Simulation summary

Crystal & System & Functional & Remark & Result \\
\hline
pristine (100) surface of TiN & reaction 2 C8H17S* → C16H34S* + S* at a full inhibitor layer of 1-octanethiol (bound by OctSH → C8H17S* + ½ H2; 5.6 per nm²), simulation cell cross-section 1.78 nm² & optB88-vdW//r2SCAN+rVV10 & r2SCAN+rVV10 missed its lab check on layers' densities and losses; a higher saddle may lie on the way & activation barrier 1.75 eV \\
clean Cu(111) surface & reaction C5H7N2* + H2 → IMe + H* at a full inhibitor layer of 1,3-dimethylimidazol-2-ylidene (bound by IMe → C5H7N2* + ½ H2; 3.4 per nm²), 1.48 nm² supercell, gas pressure 10 Pa & transition-state theory on r2SCAN+rVV10 & this method missed its lab check on layers' densities and losses; a higher saddle may lie on the way & Arrhenius activation energy of the surface reaction starting from the adsorbed state at 250 °C 0.66 eV; base-10 logarithm of the Arrhenius A factor for reaction from the adsorbed precursor state in s⁻¹ at 250 °C 10.4; base-10 logarithm of the unimolecular rate constant from the adsorbed state in s⁻¹ at 250 °C 4.0; log k$_{b}$ (base 10, backward reaction, s⁻¹) at 250 °C 0.5; log10 γ (γ = reaction probability per collision) at 250 °C -8.6 \\
clean W(110) surface & reaction Hf(NMe2)4 → Hf(NMe2)3* + NMe2* (Hf(NMe2)4 = tetrakis(dimethylamido)hafnium) at a full inhibitor layer of imidazole (bound by imidazole → C3H3N2* + ½ H2; 6.1 per nm²), simulation cell cross-section 1.48 nm² & optB88-vdW//r2SCAN+rVV10 & not checked against measurements; from a constrained structure, not a true saddle & energy of the transition state with respect to the separated reactants 4.97 eV; surface reaction barrier starting from the adsorbed state 5.83 eV; ΔE$_{TS}$ = E$_{TS}$(with inhibitor) − E$_{TS}$(without inhibitor), best site on each surface 7.93 eV \\
bare Mo(110) & reaction [C5H14NSi]* + Si(OH)(OtBu)3 → OH* + [C5H14NSi]Si(OtBu)3* (Si(OH)(OtBu)3 = tris(tert-butoxy)(hydroxy)silane) at a full inhibitor layer of (dimethylamino)trimethylsilane (bound by SiMe3(NMe2) → SiC5H14N* + ½ H2; 2.0 per nm²), 1.54 nm² cell & optB88-vdW//r2SCAN+rVV10 & not checked against measurements; from a constrained structure, not a true saddle & energy of the transition state with respect to the separated reactants 2.96 eV; surface reaction barrier starting from the adsorbed state 3.95 eV \\
amorphous SiO$_{2}$ with 4.1 OH/nm² & reaction O-H* + MoO2Cl2 → O-MoO2Cl* + HCl at a full inhibitor layer of phenylphosphonic acid (bound by PhPO3H2 + OH* → PC6H6O3* + H2O; 3.4 per nm²), simulation cell cross-section 1.45 nm² & r2SCAN+rVV10 & a surface atom is drawn up, over an unknown barrier; an unconfirmed saddle; one patch of a glass that a learned potential made; the slab has a lower form & net Bader charge of the reacting O atom at the TS -1.42 e; net Bader charge of the reacting H atom at the TS 0.60 e; net Bader charge of the reacting Mo atom at the TS 2.59 e; net Bader charge of the reacting Cl atom at the TS -0.73 e \\
m-HfO$_{2}$($\bar{1}$11) with surface hydroxyls present as bridging OH (2.3 nm⁻²) and terminal OH (2.3 nm⁻²) & reaction O-H* + MoO2Cl2 → O-MoO2Cl* + HCl at a full inhibitor layer of (dimethylamino)trimethylsilane (bound by SiMe3(NMe2) + H* → SiC3H9* + C2H7N; 3.1 per nm²), 1.31 nm² supercell, gas pressure 10 Pa & transition-state theory on r2SCAN+rVV10 & not checked against measurements; from a constrained structure, not a true saddle; the products lie above the transition state; with estimated vibrations & log10 of the net rate per site in s⁻¹ at 250 °C, ignoring competing reactions -10.4; log10 of the net rate per site in s⁻¹ at 400 °C, ignoring competing reactions -7.7; log10 of the net rate per site in s⁻¹ at 550 °C, ignoring competing reactions -6.1 \\
disordered RuO2 layer on Ru(0001), with 3.8 OH per nm² (a model of ruthenium's native oxide) & reaction [C4H9S]* + MoCl5 → Cl* + [C4H9S]MoCl4 at a full inhibitor layer of butanethiol (bound by BuSH + OH* → C4H9S* + H2O; 3.8 per nm²), less one molecule per cell,, 1.57 nm² cell & r2SCAN+rVV10 & not checked against measurements; from a constrained structure, not a true saddle; one patch of a glass that a learned potential made; the adsorbed precursor is ionized, so this holds only at about one per cell; the reference layer relaxed to a lower form & surface reaction barrier starting from the adsorbed state 0.22 eV \\
hydroxyl-covered hexagonal La$_{2}$O$_{3}$(0001) (OH coverage 10.0 nm⁻²) & reaction O-H* + Hf(NMe2)4 → O-Hf(NMe2)3* + HNMe2 (Hf(NMe2)4 = tetrakis(dimethylamido)hafnium) at a full inhibitor layer of butanethiol (bound by BuSH + OH* → C4H9S* + H2O; 5.8 per nm²), simulation cell cross-section 1.20 nm² & rev-vdW-DF2//r2SCAN+rVV10 & not checked against measurements; from a constrained structure, not a true saddle; the slab has a lower form; the surface has many forms, and lower ones may exist & energy of the transition state with respect to the separated reactants 10.96 eV; surface reaction barrier starting from the adsorbed state 11.51 eV; ΔE$_{TS}$ = E$_{TS}$(with inhibitor) − E$_{TS}$(without inhibitor), best site on each surface 12.25 eV \\